Computed values

Compound & Symmetry & System & Theory & Remark & Result \\
\hline
trigonal LN & - & indium incorporated on the lithium sublattice, atoms exchanged with reservoirs of the pure elements & hybrid DFT (HSE06) & not checked against measurements & formation energy with the Fermi level at midgap 0.52 eV \\
amorphous In-Ga-Zn-O (In:Ga:Zn = 1:3:6) & - & Zn atom (neighbours O at 1.90, 1.96 and 1.98 Å; nearest metal Zn at 2.69 Å; 1.9 Å from the defect) at an O vacancy holding one H (charge 0; as H on metal; the missing O was bonded to 1 Ga and 3 Zn; nearest metals Zn at 1.5 Å, Zn at 1.9 Å, Zn at 2.3 Å, Ga at 2.5 Å and In at 3.6 Å) & LAK on r²SCAN geometries & a learned potential made the glass; it may ionize in a larger cell; this form is never the stable one in HSE06 & s-orbital spin population in the atom's PAW sphere 0.054 electrons; p-orbital spin population in the atom's PAW sphere 0.060 electrons; local d spin magnetization in the PAW sphere 0.011 electrons \\
rutile SnO2 & P42/mnm & F on O's site next to Ga on Sn's site, in its lowest form at each charge & DD-r²SCAN & the supercell may bias an open shell's anisotropy; not checked against measurements & lowest principal elastic dipole moment at charge +1 and E$_F$ = E$_v$ (positive sign: defect expands the lattice) -14.8 eV; middle of the three eigenvalues of the elastic dipole P, charge state q = +1, Fermi level pinned at the VBM, P > 0 for expansion -4.3 eV; P$_1$ in the +1 charge state for E$_F$ = E$_v$ (elastic dipole principal values ordered P$_1$ ≥ P$_2$ ≥ P$_3$, positive for dilatation of the crystal) 7.7 eV \\
amorphous In-Ga-Zn-O (In:Ga:Zn = 2:1:3) & - & O atom (bonded to 1 In, 1 Ga and 2 Zn; 2.86 Å from the defect) at an O vacancy holding one H (charge -1; as H on metal; the missing O was bonded to 1 In, 1 Ga and 1 Zn; nearest metals Zn at 1.7 Å, Ga at 1.7 Å, In at 2.3 Å, In at 2.8 Å and Zn at 3.2 Å) & LAK on r²SCAN geometries & such values missed their lab check; a learned potential made the glass; it may ionize in a larger cell; metals trap two of the electrons, and in HSE06 such forms are almost never as stable as charge +1; the sign means little, as η is near 1 & C_Q (e²qQ/h) of ¹⁷O 1.52 MHz \\